CdO3Zn2 (space group Cc) by SevenNet-0 (machine-learned potential) -> mean atomic volume 13.8 A^3/atom
Co3Fe2Ni2Pt (space group Cmmm) by DFT (PBEsol) -> mean atomic volume 11.3 A^3/atom
Ge2MgSrZn (space group I-4m2) by r2SCAN+SOC -> mean atomic volume 21.7 A^3/atom
Hg2Zn3S4Te (space group Cm) by Stillinger-Weber (force field) -> mean atomic volume 23.7 A^3/atom
half-Heusler ZrNiGe (space group F-43m) by MACE-MPA-0 (machine-learned potential) -> mean atomic volume 17.1 A^3/atom
AgK5O2Pd (space group P4/mmm) by SevenNet-0 (machine-learned potential) -> mean atomic volume 30.0 A^3/atom
Cu4Ni4Pt (space group I4/mmm) by DFT (PBEsol) -> mean atomic volume 11.3 A^3/atom
CuNi2 (space group C2/c) by PET-OMat-S (machine-learned potential) -> mean atomic volume 11.1 A^3/atom
BiBrCl5InRb2 (space group P1) by PET-MAD-S 1.6 (machine-learned potential) -> mean atomic volume 35.6 A^3/atom
K2CdSbH (space group P21/m) by DFT (r2SCAN) -> mean atomic volume 29.0 A^3/atom
BiLaSb3Y3 (space group Immm) by MACE-MPA-0 (machine-learned potential) -> mean atomic volume 31.8 A^3/atom
GePtSb (space group P2_1/c) by DFT (PBEsol) -> mean atomic volume 20.2 A^3/atom
AgCuLi5 (space group Imm2) by HSE12 -> mean atomic volume 16.4 A^3/atom
AgSc2Zn (space group Pmma) by DFT (PBEsol) -> mean atomic volume 18.7 A^3/atom
Sn3Sb2As (space group I4/mmm) by DFT (PBEsol) -> mean atomic volume 26.6 A^3/atom
CaO2 (calcium dioxide) (space group Pa-3) by DFT (PBEsol) -> mean atomic volume 13.1 A^3/atom
AuMg4Zn3 (space group R-3m) by DFT (r2SCAN) -> mean atomic volume 17.3 A^3/atom
ThIrSi3 (space group I4mm) by DFT (r2SCAN) -> mean atomic volume 17.7 A^3/atom
AsGaIn3N3 (space group Pm) by r2SCAN+rVV10 -> mean atomic volume 16.9 A^3/atom
Y6Pd4MgGa (space group I4/mmm) by optPBE-vdW -> mean atomic volume 22.9 A^3/atom
Cu5Pt2Rh (space group I4/mmm) by vdW-DF3-opt1 -> mean atomic volume 12.8 A^3/atom
BeCd2Mg3S3Te3 (space group Cm) by DFT (PBEsol) -> mean atomic volume 26.2 A^3/atom
AlNb5Sn2 (space group I4/mcm) by DFT (r2SCAN) -> mean atomic volume 18.5 A^3/atom
MoNb8V2 (space group C2/m) by DFT (r2SCAN) -> mean atomic volume 16.9 A^3/atom